Calculated properties

| crystal | space group | system | method | remark | result |
|---|---|---|---|---|---|
| ordered Mg₀.₂₅Hg₀.₇₅S | R3m | (11-20) in-plane biaxial strain of +1.5% | DFT-PBEsol | - | energy relative to the unstrained cell 2.811 meV/atom; mean in-plane stress, positive in tension 1.258 GPa |
| SrCaNi₈Sn₄ | I422 | (110) in-plane biaxial strain of +1.6% | PET-OMat-S (machine-learned potential) | - | energy relative to the unstrained cell 2.615 meV/atom; mean in-plane stress, positive in tension 1.575 GPa |
| Y2GaAlN4 | C2/m | +1% uniaxial strain along [010] | PET-OMAD-S (machine-learned potential) | - | energy relative to the unstrained cell 0.461 meV/atom; uniaxial stress, positive in tension 1.299 GPa |
| CaAu₂Sn₇ | I4/mmm | uniaxially strained by +2.25% along [001] | DFT-PBEsol | doubtful | energy relative to the unstrained cell 0.628 meV/atom |
| CoCu₄In | F-43m | +1.6% biaxial strain parallel to (001), zero out-of-plane strain | SevenNet-0 (machine-learned potential) | - | energy relative to the unstrained cell 5.457 meV/atom; mean in-plane stress, positive in tension 3.865 GPa |
| tetragonal CsAuBr3 perovskite | I4/mmm | -2.4% biaxial strain in the (001) plane | MACE-MPA-0+D3(BJ) (machine-learned potential) | - | energy relative to the unstrained cell 5.432 meV/atom; mean in-plane stress, positive in tension -1.148 GPa |
| Co₂Ag₃Cu₃ | Amm2 | shear strain of +3% between the [010] and [001] directions | MACE-MPA-0 (machine-learned potential) | - | energy relative to the unstrained cell 2.528 meV/atom; shear stress 1.904 GPa |
| SnHg₃S₄ | P-43m | (001) in-plane biaxial strain of +1% | PET-OMAD-S+D3(BJ) (machine-learned potential) | - | energy relative to the unstrained cell -0.044 meV/atom; mean in-plane stress, positive in tension 0.017 GPa |
| chalcopyrite-type zinc tin antimonide | - | +3% [100] uniaxial strain, lateral dimensions fixed | vdW-DF-C09 | - | energy relative to the unstrained cell 6.180 meV/atom; uniaxial stress, positive in tension 1.767 GPa |
| Sc₆Ru₄FeCo | P4/mmm | +3% [100] uniaxial strain, lateral dimensions fixed | DFT-r2SCAN | doubtful | energy relative to the unstrained cell 7.852 meV/atom; uniaxial stress, positive in tension 5.402 GPa |
| Mg₃S₂Te | P-3m1 | -3% [11-20] uniaxial strain, lateral dimensions fixed | DFT-r2SCAN | - | energy relative to the unstrained cell 8.100 meV/atom; uniaxial stress, positive in tension -4.358 GPa |
| 21H-carborundum | - | (0001) in-plane biaxial strain of -2% | DFT-PBEsol | - | energy relative to the unstrained cell 16.07 meV/atom; mean in-plane stress, positive in tension -12.93 GPa |